Formula	Space group	Case	Method	Result
monoclinic C13H10N4Te5	C2, no. 5	+0.75% biaxial strain in the (010) plane	r2SCAN+D4+SOC	hole effective mass (harmonic mean over directions) 1.296 m0
monoclinic VSnTaS6	Cm, no. 8	-	rev-vdW-DF2	calculated Eg 0.0 eV
BNH2	P43212	at 0.5 GPa	HSE06+D3(BJ)	lowest q = 0 optical phonon frequency ν_opt (minus sign if imaginary) 50.00 cm^-1
Y4InGaN2	P-6m2	-	BEEF-vdW	cell volume per atom 21 Å³ per atom